{"compound": "gaseous AlF2(CH3)", "method": "rev-vdW-DF2//r2SCAN+rVV10", "remark": "only r2SCAN+rVV10 has a lab check's verdict", "dimer formation energy from two monomers per dimer, negative if bound [eV]": -1.83}
{"compound": "gaseous In(OCH3)3", "method": "RPBE//r2SCAN+rVV10", "remark": "only r2SCAN+rVV10 has a lab check's verdict", "dimer formation energy from two monomers per dimer, negative if bound [eV]": -1.35}
{"compound": "gaseous GaF(NMe2)2", "method": "HSE06-D3(BJ)//r2SCAN+rVV10", "remark": "only r2SCAN+rVV10 has a lab check's verdict", "dimer formation energy from two monomers per dimer, negative if bound [eV]": -2.13}